First-principles data

According to TM, a neutral Fe-on-In antisite (FeIn) in Ti6FeIn2 (P-62m) (27-atom supercell, referenced to the pure elements) (remark: doubtful: it includes the strain energy of another functional's geometry) has an E_form of 1.2 eV.

At the optB88-vdW level, a neutral missing N atom (VN) in Ba2IrAgN (P4/mmm) (30-atom supercell, referenced to the pure elements) (remark: doubtful: it includes the strain energy of another functional's geometry) shows an E_form of 4.0 eV.

At the DFT (r2SCAN) level, a neutral interstitial Li atom (Li_i) in Na2PdO3 (C2/m) (36-atom supercell, referenced to the pure elements) shows an E_form of -0.4 eV.

At the DFT (PBEsol) level, a neutral missing Zn atom (VZn) in ordered Mg0.5Zn0.5Sc (P4mm) (32-atom supercell, referenced to the pure elements) shows an E_form of 1.3 eV.